formula	space group	system	functional	remark	specific surface energy [J/m²]
LaPd$_3$Pt$_2$	P6/mmm	(11$\bar{2}$0) surface plane	r²SCAN	-	1.55
UCoGa	P$\bar{6}$2m	(20$\bar{2}$1) surface plane	r²SCAN	-	1.55
ordered Cd$_{0.8}$Zn$_{0.2}$Te	I$\bar{4}$	(211) surface plane	r2SCAN+rVV10	-	0.50
Fe$_3$Pd$_8$	Cmmm	(041) surface plane	r²SCAN	-	1.95
CuHgInTe3	C2221	(011) surface	r2SCAN+rVV10	-	0.40
SrPd$_5$	P6/mmm	(20$\bar{2}$1) surface plane	r²SCAN	-	1.37
LaPd$_2$Ge	Pnma	(201) surface plane	r²SCAN	-	1.03
MnTaNbO$_6$	P2$_1$2$_1$2	(101) surface plane	r²SCAN	perhaps lowered by a distortion	1.05
Mn$_2$Pd$_3$Sn	C2/m	(001) surface plane	r²SCAN	-	1.27
ZrPdSn	Pnma	(201) surface plane	r²SCAN	-	1.63
TiZn$_2$Ga	P4/mmm	(110) surface plane	r²SCAN	-	1.74
HoPdSn	P-62m	(20-21) surface	r²SCAN	-	1.22
Ag$_3$SbS$_4$	Pmn2$_1$	(120) surface plane	r²SCAN	-	0.17
CuGaSnS$_4$	I$\bar{4}$	(100) surface plane	r²SCAN	-	0.58
MoPt2-type VNi$_2$	-	(001) surface plane, without spin polarization	r2SCAN+rVV10	-	3.37
Sr$_4$Ca$_{11}$MgO$_{16}$	I4/mmm	(100) surface plane	r²SCAN	-	0.66
Sr$_2$Mg$_2$Ga$_{15}$	R$\bar{3}$m	(01$\bar{1}$2) surface plane	r²SCAN	-	0.50
Hf3ZrN	Cm	(20-1) surface	r2SCAN+rVV10	-	2.42
Ta$_4$MoAs$_4$	I4/m	(120) surface plane	GGA-PBEsol	-	1.47
Er$_3$CuAl$_3$Ge$_2$	P$\bar{6}$2m	(11$\bar{2}$1) surface plane	r²SCAN	-	1.28
Ti$_3$Nb$_2$C$_5$	C2/m	(101) surface plane	r²SCAN	-	1.63
SrLuCuSe$_3$	Cmcm	(130) surface plane	r²SCAN	-	0.50
TiNbAs	Pnma	(210) surface plane	r²SCAN	-	1.72
rhombohedral antimony tritelluride	R$\bar{3}$m	(0001) surface plane	r2SCAN+D4	-	0.13